Calculated properties

formula	space group	system	functional	remark	result
Co diffusion along the (112̄4)[11̄00] symmetric tilt grain boundary in hcp Ru	-	-	r²SCAN	this method missed its lab check	migration energy of the Co–vacancy pair on Ru sites along [11̄00] 1.91 eV; migration energy of the Co–vacancy pair on Ru sites along [224̄3̄] 1.60 eV; Co interstitial(cy) migration barrier along [11̄00] 2.23 eV; Co interstitial(cy) migration barrier along [224̄3̄] 1.92 eV
ordered Hf₀.₅Zr₀.₅O₂	Pc	W–La complex (W_Hf–La_Zr), polar orthorhombic phase, Hf and Zr in alternate (001) planes, charge -1, spin 1, about C1 symmetry, nucleus: Hf with 7 O at 2.02 to 2.26 Å, 3.47 Å from the atom with the most spin	DD-PBE0 on HSE06 geometries	-	atomic spin population (Voronoi partitioning) 0.003 electrons
surface-fluorinated monoclinic HfO₂(001) bearing 7.6 bridging fluorine atoms per square nanometer	-	C atom (bonded to H, 2 C and Ru; one of 7 alike) of intact adsorbed Ru(EtCp)2, surface coverage 0.95 nm⁻²	r²SCAN ΔSCF on r²SCAN+rVV10 geometries	its lab check passed, but had no case like this; one of several forms of this termination; the surface is metastable, as it has a lower form	EB(C 1s) (adsorbate-free surface E_vac = 0, calibrated to one experimental line) 289.93 eV
BiSbTe3	P2/m	Pb on Sb's site, an ordered alloy, with the pure elements as reservoirs	rev-vdW-DF2 with HSE06 band edges	an unsure finite-size correction; not checked against measurements	defect formation energy at mid-gap -0.47 eV; energetically most favorable charge state, Fermi level halfway between VBM and CBM -1 e
V_O defect in the interface region of Al₂O₃ on Si(001)	-	6.7 Å into the amorphous Al2O3 from interface 1, the upper (001) face of Si against Al2O3, total charge +1, reaction: H in the O vacancy → the vacancy + H on a nearby anion	r²SCAN + harmonic transition-state theory	one path at one site in one model; only H's modes are counted; no tunnelling; not checked against measurements	ratio of forward rate constants for H and D, kf(H)/kf(D), at 125 °C 2.3; ratio of forward rate constants for H and D, kf(H)/kf(D), at 400 °C 1.7; deuterium kinetic isotope effect (kH/kD) for the backward reaction at 125 °C 3.5; deuterium kinetic isotope effect (kH/kD) for the backward reaction at 400 °C 2.2
amorphous indium gallium zinc oxide with an atomic ratio of In:Ga:Zn = 3:1:1	-	O atom (bonded to 1 In, 2 Ga and 1 Zn; 3.99 Å from the defect) at interstitial H (charge -1; as a hydroxyl; nearest metals Zn at 2.3 Å, In at 2.4 Å, In at 2.5 Å, In at 3.0 Å and In at 3.2 Å)	LAK on r²SCAN geometries	such values missed their lab check; a learned potential made the glass; it may ionize in a larger cell; metals trap two of the electrons, and in HSE06 such forms are almost never as stable as charge +1	oxygen-17 quadrupolar coupling C_Q 3.35 MHz
amorphous Ru35Ti65	-	melt-quenched	GGA-PBEsol	one sample is partly crystalline; a learned potential made the glass	minimum Ru–Ru interatomic distance 2.53 Å; smallest distance between ruthenium and titanium atoms 2.29 Å; minimum Ti–Ti interatomic distance 2.50 Å
zinc(II) oxide (ZnO)	-	N–Ag complex (N_O–Ag_Zn), charge +2, spin 1, about Cs symmetry, nucleus: O with 1 N at 1.26 Å and 2 Zn at 2.11 Å, 1.26 Å from the atom with the most spin	HSE	-	¹⁷O A-tensor eigenvalue of smallest magnitude 21.4 MHz; principal component of A(¹⁷O) with the second-largest magnitude -39.6 MHz; largest-magnitude principal value of the ¹⁷O hyperfine tensor -53.9 MHz; core correction A1c to the ¹⁷O Fermi-contact hyperfine coupling 36.6 MHz
aluminum nitride (AlN)	-	Zn–Mg complex (Zn_Al–Mg_Al), charge 0, spin 1, about Cs symmetry, nucleus: Al with 4 N at 1.84 to 1.92 Å, 3.84 Å from the atom with the most spin, mean of 2 alike	r²SCAN on HSE06 geometries	-	²⁷Al CQ 4.90 MHz; atomic spin population (Voronoi partitioning) -0.002 electrons
amorphous indium gallium zinc oxide with an atomic ratio of In:Ga:Zn = 4:2:3	-	O atom (bonded to 2 In, 1 Ga and 1 Zn; 3.39 Å from the defect) at an O vacancy with one H 2.8 Å away (charge -1; as H on metal; the missing O was bonded to 3 In; the metals nearest to the vacant site are In at 1.9 Å, In at 2.0 Å, In at 2.5 Å, In at 3.1 Å and In at 3.2 Å)	LAK on r²SCAN geometries	such values missed their lab check; a learned potential made the glass; metals trap two of the electrons, and in HSE06 such forms are almost never as stable as charge +1; the sign means little, as η is near 1	oxygen-17 quadrupolar coupling C_Q -1.83 MHz
gallium(III) nitride (GaN)	-	Cd–Al complex (Cd_Ga–Al_Ga), charge -1, atom: Al with 4 N at 1.84 to 1.91 Å, part of the defect	r²SCAN ΔSCF	such values missed their lab check, which had only other elements	Al 2p core-level binding energy shift relative to substitutional Al on the Ga site in charge state 0 -0.57 eV; initial-state contribution to the Al 2p core-level shift relative to substitutional Al on the Ga site in charge state 0 -0.56 eV; final-state contribution to the Al 2p core-level shift relative to Al on the Ga site in charge state 0 -0.01 eV
PZT 50/50 (Pb₂ZrTiO₆)	R3m	Re incorporated on the Ti sublattice (Re_Ti)	r²SCAN with HSE06 band edges	a charge may not be stable	ZPL energy for hole capture by the +1 charge state 2.01 eV; E_rel (h⁺ capture at q = +1) 0.81 eV; mean phonon energy of the q → q + 1 hole-capture transition with q = +1 82 meV; classical energy barrier for hole capture by multiphonon emission at charge +1 0.44 eV; FWHM at 300 K of the luminescence from hole capture by a centre of charge +1 0.63 eV